Simulation summary

HfO<sub>2</sub> (Pca2₁) doped with Ce at 12.5% of the cation sublattice, +2% biaxial strain relative to the polar phase's (001) plane, lowest-energy orientation for this phase, one Hf<sub>28</sub>Ce<sub>4</sub>O<sub>64</sub> SQS cell; r²SCAN+rVV10; effective coordination number of Ce 6.7; mean bond length of Ce 2.280 Å; effective coordination number of Hf 6.6; mean bond length of Hf 2.142 Å; effective coordination number of O 3.3; mean bond length of O 2.153 Å